Cd3Hg2SeTe4 [No. 160], (11-20) slab, d_slab = 9.1 Å; r²SCAN; surface energy σ 0.21 J/m^2
CdHg2SeTe2 [No. 44], (100) slab, d_slab = 6.8 Å; HISS+SOC (remark: doubtful: it includes the strain energy of another functional's geometry); surface energy σ 0.24 J/m^2
B3 zinc oxide, P-for-O substitution, site fraction 1/16; GAM; net spin magnetisation per cell 1 μ_B; max. atomic spin moment m_s 0.236 μ_B
vanadium diboride (VB2), thin (10-11)-oriented layer, ~8 Å thick, outermost V replaced by Hf; HSE; calculated energy gap 0.00 eV